Computed values

Al on AlSb(110) was studied in r2SCAN meta-GGA, where its energy per unit interface area equals 1.01 J m-2.

Within r2SCAN meta-GGA, a Sn/InAs(110) stack is found to have an energy per unit interface area of 0.374 J m-2.